DFT results

When triclinic In₂GeS₅ (P1, #1) is calculated with PBEsol, the cell volume per atom is 27 Å³/atom.
We ran HSE06 on Mg substituting for In in In2Ga2AlAs5 (I-4m2) (1 in 6) (remark: doubtful: it includes the strain energy of another functional's geometry) and found that its substitution energy is 0.4 eV.